First-principles data

According to PET-MAD-S 1.6 (machine-learned potential), Pt2SnSi (#26) has a frequency of the lowest Γ-point optical mode (negative values denote imaginary frequencies) of 12.10 1/cm.

According to PET-OMat-S (machine-learned potential), Ag3Ga5 (#38) (remark: without LO-TO splitting) has a highest optical phonon frequency at Γ of 179 1/cm.